Calculated properties

tetragonal BaGeN2 (P4/nmm) / HISS / lowest zone-center optical phonon frequency (negative if imaginary) 72.90 1/cm
tetragonal In2GaNSb2 (P-4m2) / DFT (r2SCAN) (remark: without LO-TO splitting) / ω_max(Γ) 358 1/cm
PtCuAgSb (F-43m) / hybrid DFT (HSE06) (remark: without LO-TO splitting) / ω_max(Γ) 136 1/cm
NaSrRhF6 (P312) / PET-MAD-S 1.6 (machine-learned potential) / formation energy per atom -2.93 eV atom⁻¹